DFT results

rhombohedral B₅AlN₄P₂ in R3 (+1% equibiaxial strain in (0001)) was studied in PBE0, where its theoretical bandgap equals 4.1 eV.